At the PBEsol ΔSCF on r2SCAN+rVV10 geometries level, a Si atom (bonded to N and 3 C) of intact adsorbed SiMe3(NMe2) on clean m-HfO2(001) (adsorbate coverage of 0.95 per nm²) (remark: not checked against measurements; the surface is metastable, as it has a lower form; a bond of the surface opens) shows an E_B(Si 2p3/2) − E_B(Si 2p3/2, Si bonded to N and 3 C in SiMe3(NMe2) gas) of 0.60 eV.
According to r2SCAN ΔSCF on r2SCAN+rVV10 geometries, a Si atom (bonded to 3 O and C) of intact adsorbed (3-aminopropyl)triethoxysilane on am-Al2O3 with a surface OH concentration of 7.2 per nm² (adsorbate coverage of 0.45 per nm²) (remark: not checked against measurements; one small patch, and a learned potential made the glass; the surface is metastable, as it has a lower form) has a core-level Si 2p3/2 binding-energy shift (relative to Si bonded to 3 O and C in gaseous APTES) of 0.30 eV, an initial-state part of the Si 2p3/2 shift (relative to Si bonded to 3 O and C in gaseous APTES) of 0.94 eV and a final-state (screening) part of the Si 2p3/2 shift (relative to Si bonded to 3 O and C in gaseous APTES) of -0.64 eV.
According to RPBE ΔSCF on r2SCAN+rVV10 geometries, a Si atom (bonded to 2 H and 2 I, and to 4 W of the surface) of intact adsorbed SiH2I2 on clean W(110) (adsorbate coverage of 0.88 per nm²) (remark: not checked against measurements; at best metastable, as a reacted form is lower) has a vacuum-referenced Si 2p3/2 binding-energy shift (work function of the adsorbate-free surface added) vs. gas-phase SiH2I2 (Si bonded to 2 H and 2 I) of -2.86 eV.
At the r2SCAN ΔSCF on r2SCAN+rVV10 geometries level, a Si atom (in SiH3; bonded to 3 H, and to C of the surface) of reacted SiH4 (split into SiH3 (on C) and H (on C)) on bare diamond(100) with an (2×1) reconstruction of symmetric dimers (adsorbate coverage of 0.99 per nm²) (remark: not checked against measurements; other products may be lower) shows a Si 2p3/2 BE shift from Si with 4 bonded H neighbors in SiH4 vapor of -1.17 eV, a Si 2p3/2 initial-state shift vs. Si bound to 4 H in SiH4(g) of 0.75 eV and a final-state contribution to the Si 2p3/2 core-level shift relative to Si bonded to 4 H in gas-phase SiH4 of -1.92 eV.
According to r2SCAN ΔSCF on r2SCAN+rVV10 geometries, a Si atom (bonded to 2 H and 2 N, and to O of the surface) of intact adsorbed SiH2(NEt2)2 on hydroxylated monoclinic ZrO2(-111), with 4.5 bridging OH per nm² (coverage 0.75 per nm²) (remark: not checked against measurements; a bond of the surface opens) has a Si 2p3/2 XPS binding-energy shift referenced to Si bonded to 2 H and 2 N in gaseous H2Si[N(C2H5)2]2 of -0.40 eV, an initial-state part of the Si 2p3/2 shift (relative to Si bonded to 2 H and 2 N in gaseous SiH2(NEt2)2) of 1.10 eV and a final-state (screening) part of the Si 2p3/2 shift (relative to Si bonded to 2 H and 2 N in gaseous SiH2(NEt2)2) of -1.50 eV.
According to r2SCAN ΔSCF on r2SCAN+rVV10 geometries, a Si atom (in Cl2HOSi; bonded to O and 2 Cl, and to O of the surface) of the adsorbed product of the step O-SiCl3* + H2O → O-SiCl2(OH)* + HCl (earlier: SiCl4 binds at O-H and loses Cl as HCl) on am-InGaZnO4 with a surface OH concentration of 6.9 per nm² (adsorbate coverage of 0.86 per nm²) (remark: not checked against measurements; one small patch, and a learned potential made the glass; the surface is metastable, as it has a lower form; the product may have lower forms) has a Si 2p3/2 BE shift from Si with 4 bonded Cl neighbors in SiCl4 vapor of -2.62 eV, a Si 2p3/2 initial-state shift vs. Si bound to 4 Cl in SiCl4(g) of -1.93 eV and a final-state contribution to the Si 2p3/2 core-level shift relative to Si bonded to 4 Cl in gas-phase SiCl4 of -0.69 eV.
According to PBEsol ΔSCF on r2SCAN+rVV10 geometries, a Si atom (in Cl3Si; bonded to 3 Cl, and to Ti of the surface) of the adsorbed product of the step SiCl3* → SiCl2* + Cl* (earlier: Si2Cl6 dissociates at its bond to SiCl3; SiCl3 = trichlorosilyl) on clean TiN(100) (adsorbate coverage of 0.86 per nm²) (remark: not checked against measurements; the program warned about the relaxation's electronic state; the product may have lower forms) has a Si 2p3/2 binding energy shift with respect to Si bound to 3 Cl and another Si in gaseous Si2Cl6 (adsorbate-free surface's work function added) of -4.35 eV.
According to RPBE ΔSCF on r2SCAN+rVV10 geometries, a Si atom (in H3NSi3; bonded to H, N and Si, and to 3 Ta of the surface; one of 2 alike) of reacted trisilylamine (split into H3NSi3 (on Ta) and 6 × H (on Ta)) on bare Ta(110) (coverage 0.81 per nm²) (remark: not checked against measurements; other products may be lower) has a ΔBE(Si 2p3/2) vs. Si bonded to 3 H and N in SiH3(NSi2H6)(g) (adsorbate-free surface work function added) of -2.67 eV.
According to HSE06 ΔSCF on r2SCAN+rVV10 geometries, a Si atom (bonded to 3 C and Cl) of intact adsorbed SiMe3Cl on clean InP(110) (adsorbate coverage of 0.68 per nm²) (remark: not checked against measurements) has a Si 2p3/2 CLS (ref.: Si bonded to 3 C and 1 Cl in gas-phase TMSCl) of -0.29 eV.